Simulation summary

Q: What does ωB97X-D3(BJ) give for gaseous Mo(NtBu)(NMe2)2⁻ (doublet, anion of: (tert-butylimido)bis(dimethylamido)molybdenum)?
A: The shortest Mo-N distance (center to ligand) is 1.742 Å, the longest Mo-N distance (center to ligand) is 2.012 Å, the smallest N-Mo-N angle is 115 degrees and the largest N-Mo-N angle is 123 degrees.

Task: estimate the ωB97X-D3(BJ) result for gaseous Mo(NtBu)2(NH2) (name: amidobis(tert-butylimido)molybdenum).
Answer: shortest Mo-N distance (center to ligand) 1.731 Å, longest Mo-N distance (center to ligand) 1.965 Å, smallest N-Mo-N angle 116 degrees and largest N-Mo-N angle 118 degrees